Calculated properties

| compound | system | theory | remark | C_Q(¹⁷O) [MHz] |
|---|---|---|---|---|
| amorphous-phase InGaZnO4 | O atom (bonded to 2 In and 1 Ga; 3.85 Å from the defect) at an O vacancy (charge +2; the missing O was bonded to 3 In and 1 Ga; nearest metals In at 2.1 Å, Ga at 2.3 Å, In at 2.5 Å, In at 3.0 Å and Ga at 3.3 Å) | HSE06 on r2SCAN geometries | such values missed their lab check; a learned potential made the glass; includes a lasting rearrangement of the glass | 4.20 |